crystal, case, method, remark, result
W(110) (clean surface), "C atom (in C11H10Co2O5; bonded to O and Co, and to 4 W of the surface) of the adsorbed product of the step CCTBA → CO* + C11H10Co2O5* (CCTBA dissociates at its Co-C bond), adsorbate coverage of 0.88 per nm²", r2SCAN ΔSCF on r2SCAN+rVV10 geometries, "its lab check passed, but had no case like this; the product may have lower forms", "core-level C 1s binding energy (from the Fermi level, calibrated to one measured line) 284.49 eV"
bare monoclinic HfO2(001), "C atom (in C3H9Si; bonded to 3 H and Si; C-Si 1.86 Å; one of 2 alike) of reacted SiHMe3 (split into C3H9Si (on Hf and O) and H (on Hf)), coverage 0.95 per nm²", HSE06 ΔSCF on r2SCAN+rVV10 geometries, "its lab check passed, but had no case like this; the surface is metastable, as it has a lower form; other products may be lower", "core-level C 1s binding energy (from the vacuum level of the adsorbate-free surface, calibrated to one measured line) 289.68 eV"
Mo(110) surface with a 1/2 ML (2×1) oxygen overlayer in threefold sites, "C atom (in C9H21O3Ti; bonded to H, O and 2 C; one of 3 alike) of reacted Ti(OiPr)4 (split into C9H21O3Ti (on Mo and O) and C3H7O (on Mo)), adsorbate coverage of 0.55 per nm²", r2SCAN ΔSCF on r2SCAN+rVV10 geometries, "its lab check passed, but had no case like this; other products may be lower", "core-level C 1s binding energy (from the Fermi level, calibrated to one measured line) 286.07 eV"
"β-Si3N4(0001) (6.0 NH2/nm², 6.0 NH/nm²)", "C atom (in a molecule with no bond to the surface; bonded to 3 H and C) of intact adsorbed BuOH, adsorbate coverage of 0.67 per nm²", PBEsol ΔSCF on r2SCAN+rVV10 geometries, "its lab check passed, but had no case like this", "core-level C 1s binding energy (from the vacuum level of the adsorbate-free surface, calibrated to one measured line) 289.17 eV"